Calculated properties

copper indium diselenide (CuInSe2) in P-4m2, neutral Se monovacancy, 32-atom supercell / DFT-LDA / theoretical energy gap between occupied and unoccupied states: 0.149 eV